Crystal & System & Theory & I–C–I angle [degrees] \\
\hline
gaseous CHFI2 & name: fluorodiiodomethane & ωB97X-D3(BJ) & 112 \\